[DFT (PBEsol)] hydroxylated α-cristobalite SiO2(101) (single silanols, 4.9 OH/nm²), band of the O-H stretch of weakly hydrogen-bonded OH bonded to Si (the lower in wavenumber of 2 such; one mode per cell) at the reacting site before the step O-SiMe3* + MoO2Cl2 → O-MoO2Cl* + SiMe3Cl (earlier: SiMe3(NMe2) binds at O-H and loses NMe2 as HNMe2), 1.6 nm² cell (remark: not checked against measurements): IR intensity per cell with the field normal to the surface = 11 km/mol
[DFT (PBEsol)] (2×1)-reconstructed Si(100) surface with each dimer atom capped by a single H, band of the wag of H bonded to Ru and Si (one mode per cell) at the reacting site after the step Si-H* + Ru(EtCp)(dmpd) → Si-Ru(EtCp)* + Hdmpd (dmpd = 2,4-dimethylpentadienyl), 1.2 nm² cell (remark: not checked against measurements; the product may have lower forms; rough, from few k-points): infrared intensity per cell, sum of the two in-plane polarizations = 34 km/mol
[r2SCAN+rVV10] bare β-Si3N4(0001), band of the C-C stretch of CH3 bonded to C (mixed with the rock of CH3 bonded to C; the highest in wavenumber of 3 such; 4 modes per cell) at the reacting site after the step Hf(NEtMe)4 → Hf(NEtMe)3* + NEtMe*, 1.5 nm² cell (remark: not checked against measurements; the product may have lower forms): IR intensity per cell with the field normal to the surface = 4.5 km/mol
[rev-vdW-DF2] bare Mo(110), band of the scissor of CH2 bonded to C and Zn (one mode per cell) at the reacting site after the step ZnEt2 → ZnEt* + Et*, 1.1 nm² cell (remark: not checked against measurements; the product may have lower forms): IR intensity per cell with the field normal to the surface = 0.6 km/mol